Calculated properties

- otherwise clean Si(001)-2×1, reaction F* + H* → HF(g) (recombinative desorption) at facing atoms of two dimer rows (Si-F and Si-H), 2.36 nm² cell: r2SCAN+rVV10 TS distance between the F and H atoms that become bonded 1.16 Å, R(Si-H) in the transition-state geometry, bond broken 2.00 Å, R(Si-F) in the transition-state geometry, bond broken 1.97 Å, lower bound on the imaginary frequency of the transition state 1029 1/cm